Calculated properties

ScHfRe3Al (P-3m1); r²SCAN; net spin moment 0.00 μB per atom
cubic strontium zirconium trioxide (Pm-3m); r²SCAN; net spin moment 0.00 μB per atom
Ti2GeSi2Te (P4mm); r²SCAN; net spin moment 0.00 μB per atom
Cs2NaYBr6 (P21/c); r²SCAN; net spin moment 0.00 μB per atom